Sr₃NBi(112̄0) (P6₃/mmc, hexagonal), slab thickness = 7.2 Å by r2SCAN+SOC (remark: doubtful: it includes the strain energy of another functional's geometry) -> surface energy 0.67 J/m2
TiCoGa₂, (001) film, ca. 9 Å thick, in the ordered crystal's own setting, outermost Ga sites occupied by In by DFT-r2SCAN -> work function 3.93 eV
RbCaSb, (100) film, thickness of about 11 Å, with substitution of the outermost Ca by Sr by DFT-r2SCAN -> electron affinity 1.81 eV
CsAsF₄ (C2, monoclinic) by B1WC -> median energy of the optical transitions 13.66 eV
In₂Se (P3̄m1, trigonal) by LDA (VWN) -> density of states within about 0.2 eV of the Fermi level 0.298 states/eV per atom, mean Fermi velocity 8.272 10⁵ m/s
ZnP₂O₄H₄ (Pmma, orthorhombic), neutral native P interstitial, 44-atom supercell by HSE06+D3(BJ) (remark: doubtful) -> calculated widest gap near the Fermi level 2.582 eV
ZrTaAlC (P6₃mc, hexagonal) by DFT-PBEsol -> calculated band gap 0.00 eV
As8Se3 (R-3m), P substituting for Se (6-fold site), 1 in 12 by rVV10 -> substitution energy 0.50 eV
Cd4HgSeTe4 (I-4) by DFT-PBEsol -> formation energy -0.37 eV/atom
Sn3Si4 (C2/m) by DFT-r2SCAN -> density of states within about 0.4 eV of the Fermi level 0.038 states/eV per atom
BaIr₄In₆ (I4̄2m, tetragonal) by optB88-vdW (remark: doubtful: it includes the strain energy of another functional's geometry) -> formation energy -0.18 eV/atom
A15 V₃Co, Fe-for-vanadium substitution, on 1 of 24 sublattice sites by DFT-r2SCAN (remark: doubtful: the average over energy may be far from the value at the Fermi level itself, and can even change the other way) -> density of states within about 0.4 eV of the Fermi level 1.011 states/eV per atom
Na5NpO6 (C2/m), neutral Np-on-Na antisite (site 2 of 3), 36-atom cell by HLE17 -> net spin moment of the cell 6.001 μB, largest spin moment on one atom 2.858 μB
Ca₂PdCuAl₄ (Amm2, orthorhombic), neutral vacancy on the Pd sublattice, 32-atom host supercell, chemical potentials taken from the elemental phases by SOGGA11 (remark: doubtful: it includes the strain energy of another functional's geometry) -> formation energy 2.47 eV
NaH3Co2Mo2O10 (C2/m), Ga substituting for Co, 1 in 4 by DFT-r2SCAN -> substitution energy -0.91 eV
HgAt₂ (P4₂/nmc, tetragonal), In-for-Hg substitution, on 1 of 8 sublattice sites by r2SCAN+D3(BJ) -> substitution energy -0.14 eV
Co₂PtNi₂, (110) film, ca. 7 Å thick, in the ordered crystal's own setting, outermost Pt sites occupied by Al by DFT-PBEsol -> calculated band gap 0.00 eV
Mg₂Pd₅Ag₂Au₃ (C2/m, monoclinic) by DFT-r2SCAN -> density 11.91 g/cm³, mean distance to the nearest neighbour 2.790 Å, lattice constant a 12.04 Å, lattice constant b 4.046 Å, lattice constant c 8.888 Å, β of the conventional cell 116.6 °
CdSnAs₂ (P4̄m2, tetragonal) by DFT-PBEsol -> volume 27.8 Å³/atom
Cs2Tl3Cl5 (C2/m), (010) surface, 4.6 Å film by DFT-HSE06 -> electron affinity 1.01 eV
LaBiO₄(001) (C2/c, monoclinic), slab thickness = 6.2 Å by BLYP (remark: doubtful: it includes the strain energy of another functional's geometry) -> surface energy 0.73 J/m2
AlVNb2O8 (Cm) by DFT (LDA) -> largest spin moment on one atom 1.646 μB
Sc2O2ClBr (Pmm2), sheet, 3 layers by r2SCAN+D3(BJ) -> cleavage energy 0.24 J/m2
MgHg5SeTe5 (P1), P substituting for Te (site 2 of 5), 1 in 15 by DFT-HSE06 -> calculated gap between filled and empty levels 0.000 eV